| crystal | space group | case | functional | remark | result |
|---|---|---|---|---|---|
| Hf₂Si₂O₅N₂ in non-crystalline form | - | reaction Si-O + HF → Si-F + H-O of one molecule with one Si-O bond, at one 1.63 Å bond picked as typical, with the attacked Si bonded to 1 O and 3 N, and the leaving O to 2 Si at an angle of 132° to the bond | PBE0-D3(BJ) on r2SCAN+rVV10 geometries | a learned potential made the glass | computed band gap at Γ of the host cell before the molecule is added 4.85 eV |
| InGaZnO₄ in a low-density amorphous state at 5.24 g/cm³ | - | Zn atom (bonded to 4 O; 3.19 Å from the defect) at an O vacancy holding two H (charge +2; as one H on metal and a hydroxyl; the missing O was bonded to 2 Ga and 2 Zn; nearest metals Ga at 1.8 Å, Ga at 1.9 Å, Zn at 2.6 Å, Zn at 3.4 Å and Zn at 3.6 Å) | LAK on r2SCAN geometries | such values missed their lab check; a learned potential made the glass; includes a lasting rearrangement of the glass; the sign means little, as η is near 1 | ⁶⁷Zn quadrupolar coupling constant C_Q -33.1 MHz |
| polar o-phase of HfO₂ (Pca2_1) with Sn substituting 3.12% of the cations and 3.12% of the O sites left vacant without charge compensation | - | stress-free, one quasi-random Hf31SnO62 cell, single domain, axis 1 the long one and 3 along the polarization as counted from fluorite | HSE06 | not checked against measurements | elastic stiffness constant C11 354 GPa; elastic stiffness constant C22 390 GPa; elastic stiffness constant C33 396 GPa; elastic stiffness constant C23 124 GPa; elastic stiffness constant C13 100 GPa; elastic stiffness constant C12 130 GPa |
| AlN(10-10) with NH₂ on every surface Al and H on every surface N, one per atom | - | reaction N-H* + AlMe2(OiPr) → N-AlMe(OiPr)* + CH4 (first ligand exchange), 0.93 nm² cell | transition-state theory on RPBE//r2SCAN+rVV10 | r2SCAN+rVV10 missed its lab check on barriers; a higher saddle may lie on the way; other bonds change too | log10 of the surface reaction rate constant in s⁻¹, starting from the adsorbed state, at 100 °C 0.6; log10 of the surface reaction rate constant in s⁻¹, starting from the adsorbed state, at 200 °C 3.1 |
| gaseous HfCp | - | name: (cyclopentadienyl)hafnium | B2GP-PLYP-D3(BJ)//ωB97X-D3(BJ) | not checked against measurements; spin-contaminated; more diffuse functions might bind the anion more | adiabatic EA 0.29 eV; VDE (anion) 0.26 eV |
| tantalum nitride TaN | P-6m2, #187 | F hopping between interstitial positions, in the slowest direction, within the (001) plane | r2SCAN + harmonic transition-state theory | not checked against measurements; a lower path may have been missed | log10 diffusivity (m²/s, T = 100 °C) -72.1; log10 diffusivity (m²/s, T = 400 °C) -42.7; log10 diffusivity (m²/s, T = 800 °C) -29.0; diffusion activation energy Q (from the slope of the Arrhenius plot at 400 °C) 4.90 eV; log10 of the diffusion pre-exponential factor D0 (m²/s) at 400 °C -6.0 |
| ruthenium adatom on free-standing monolayer hexagonal BN | - | - | r2SCAN+rVV10 | the conduction band edge is a weakly bound state; such values missed their lab check | transition level ε(+/0) measured down from the CBM 4.55 eV; transition level ε(0/-) measured down from the CBM 1.10 eV |
| fully strained Al₀.₂₅Ga₀.₇₅As epilayer on GaAs(001) | - | mean line of the regular Ga atoms inside the GaAs in a stack | PBEsol on HSE06 geometries | one small model of the interface; the alloy is an ordered stand-in | standard deviation of per-atom Ga 2p shifts in the initial-state approximation 0.00 eV |
| As-site-doped GaAs (F-43m) with 3.4×10²⁰ Te atoms per cm³ (1.56% of that sublattice) | - | periodic array of neutral dopants, at the undoped r2SCAN lattice, no spin-orbit coupling | LAK on r2SCAN geometries | the same calculation in HSE06 missed its lab check; the sampled k-points may miss some valleys | Fermi level position with respect to the valence band edge (EF − Ev) 1.891 eV; upward shift of the absorption onset energy 0.520 eV; optical (conductivity) effective mass of electrons 0.191 m_e; ħω_p 1.57 eV |
| bare W(110) | - | C atom (bonded to H and 2 C, and to 2 W of the surface; one of 2 alike) of intact adsorbed thiophene, coverage 0.88 per nm² | r2SCAN ΔSCF on r2SCAN+rVV10 geometries | its lab check passed, but had no case like this; at best metastable, as a reacted form is lower | binding energy of the C 1s photoemission line (zero at the Fermi level, calibrated using one measured line) 284.39 eV |
| ZnO (wurtzite), Be content 4.17% of cation sites | - | stress-free, one quasi-random Zn46Be2O48 cell, single domain | HSE06 | not checked against measurements | elastic stiffness constant C11 217 GPa; elastic stiffness constant C12 121 GPa; elastic stiffness constant C13 105 GPa; elastic stiffness constant C33 226 GPa; elastic stiffness constant C44 45 GPa |
| zinc-blende GaP | F-43m | interstitial H, in the lowest form on its migration path | r2SCAN | not checked against measurements | lowest principal value of the elastic dipole tensor for q = +1, EF = E_VBM (positive = expansive) 4.8 eV; middle eigenvalue of the elastic dipole tensor, charge state +1, EF at the valence band maximum (positive for lattice expansion) 4.8 eV; maximum principal elastic dipole, charge +1, EF − E_VBM = 0 (positive for expansion) 9.6 eV |
| amorphous SiO₂ with 4.1 Si-CH₃ groups/nm² | - | surface Si atom (bonded to 2 O and C, and to F of the adsorbate; 1.9 Å below the adsorbate-free surface's top heavy atom) beside reacted F2 (split into F (on Si) and CH3F (with CH3 from the slab, with no bond to the surface)), coverage 0.69 per nm² | r2SCAN ΔSCF on r2SCAN+rVV10 geometries | its lab check passed, but had no case like this; one small patch, and a learned potential made the glass; other products may be lower | Si 2p3/2 binding energy (referenced to the vacuum level of the adsorbate-free surface, calibrated to one measured line) 107.72 eV; Si 2p3/2 chemical shift referenced to the substrate's own Si 2p3/2 line -0.37 eV; initial-state term of ΔEB(Si 2p3/2) relative to the substrate line -0.49 eV; Si 2p3/2 XPS shift due to final-state effects, measured from the substrate's own peak 0.12 eV |
| an isolated pair of neutral Sn and Sb atoms | - | lowest electronic state found, relative to the separate atoms | scalar-relativistic Hartree-Fock | not checked against measurements | interaction energy at a separation of 2.4 Å 0.082 eV |
| an isolated pair of neutral Ta and Ir atoms | - | lowest electronic state found | scalar-relativistic r2SCAN | - | energy spacing of the two most stable electronic configurations identified at an interatomic distance of 1 Å 0.54 eV; energy spacing of the two most stable electronic configurations identified at an interatomic distance of 1.1 Å 0.33 eV; energy spacing of the two most stable electronic configurations identified at an interatomic distance of 1.2 Å 0.03 eV; energy spacing of the two most stable electronic configurations identified at an interatomic distance of 1.3 Å 0.07 eV; energy spacing of the two most stable electronic configurations identified at an interatomic distance of 1.4 Å 0.06 eV; energy spacing of the two most stable electronic configurations identified at an interatomic distance of 1.5 Å 0.03 eV |
| bare β-Si3N4(10-10) | - | etch step *NH + HBr(g) → Br (on 1 Si) + *NH-H (HBr splitting its H-Br bond; once the site has reacted with 1 HBr), 1.32 nm² cell | HSE06-D3(BJ)//r2SCAN+rVV10 | not checked against measurements; a barrierless path may exist; other bonds change too | reverse barrier 3.71 eV |